{"compound": "ordered Ga0.5Al0.5P", "space_group": "P3m1, No. 156", "system": "point defect Si_P (site 4 of 6), site fraction 1/18", "method": "LDA", "lattice constant a [Å]": 3.818, "lattice constant c [Å]": 19.00, "mean distance from the doped site to its 4 nearest neighbours [Å]": 2.365, "change in volume per atom [%]": 0.442}
{"compound": "ordered Mg0.5Zn0.5O", "space_group": "P4/mmm, No. 123", "system": "(110) slab, slab thickness = 17.0 Å", "method": "PBEsol+D3(BJ)", "surface energy [J/m²]": 1.56}
{"compound": "3C-aluminum nitride", "system": "(110) slab, slab thickness = 10.8 Å", "method": "revPBE", "ionization energy [eV]": 5.45, "measured": "AlN (P63mc): ionisation energy = 9.5 eV (air-exposed epitaxial film, unchanged after sputter and anneal, synchrotron ARUPS)"}
{"compound": "Li-Ag-Zn compound Li6AgZn", "space_group": "R-3m, No. 166", "system": "(10-10) slab, slab thickness = 6.5 Å", "method": "PBE", "remark": "doubtful: it includes the strain energy of another functional's geometry", "surface energy [J/m²]": 0.80}
{"compound": "ZrGa2-type TiAl2", "system": "(100) slab, slab thickness = 3.9 Å", "method": "PET-OMAD-S (machine-learned potential)", "surface energy [J/m²]": 1.86}
{"compound": "HfSiO", "space_group": "P4/nmm, No. 129", "method": "PBE", "calculated band gap [eV]": 0.00}
{"compound": "niobium tungsten molybdenum sulfide (NbW2MoS8)", "space_group": "P3m1, No. 156", "system": "neutral point defect V_S (site 3 of 8), 36-site supercell", "method": "PBE+D3(BJ)", "mean outward shift of the defect site's first shell of neighbours [Å]": 0.062, "largest shift of a host atom [Å]": 0.077}
{"compound": "gallium aluminum nitride (GaAl2N3)", "space_group": "P2, No. 3", "system": "point defect O_N (next to 2 Al and 2 Ga), site fraction 1/12", "method": "PBEsol", "remark": "doubtful: it relaxed to a cell whose proportions differ from the given one's by over 8%", "substitution energy [eV]": -0.61}
{"compound": "ThCr2Si2-type BaRh2As2", "system": "(101) slab, slab thickness = 11.5 Å", "method": "r2SCAN+rVV10", "remark": "doubtful: it includes the strain energy of another functional's geometry", "surface energy [J/m²]": 1.06}
{"compound": "hexagonal gallium(II) sulfide", "system": "two-dimensional structure, layer number N = 1", "method": "PBEsol+D3", "electron affinity [eV]": 3.70}
{"compound": "Mg2ZnPd", "space_group": "Fm-3m", "system": "(110) surface, 9.1 Å film", "method": "rev-vdW-DF2", "density of states within about 0.2 eV of the Fermi level [states/eV per atom]": 0.502}
{"compound": "InGaSeTe", "space_group": "R3m, No. 160", "method": "LDA", "calculated widest gap near the Fermi level [eV]": 0.341, "calculated gap between filled and empty levels [eV]": 0.341}
{"compound": "In4AlP3As2", "space_group": "R3m, No. 160", "system": "(11-20) slab, slab thickness = 4.2 Å", "method": "PBE", "mean distance to the nearest neighbour [Å]": 2.483, "distance between the film's outermost nuclei [Å]": 2.917, "shortest distance between two atoms [Å]": 2.339}
{"compound": "scandium gallium oxide (ScGa3O6)", "space_group": "R3, No. 146", "method": "PBE", "formation energy [eV per atom]": -2.22}
{"compound": "ordered Sc0.75In0.25N", "space_group": "P4/mmm, No. 123", "system": "(110) slab, slab thickness = 4.6 Å", "method": "PBE", "surface energy [J/m²]": 0.99}
{"compound": "PdPtSe2S2", "space_group": "P-1, No. 2", "method": "PBE", "remark": "doubtful: it relaxed to a cell whose proportions differ from the given one's by over 8%", "volume [Å³ per atom]": 23.9}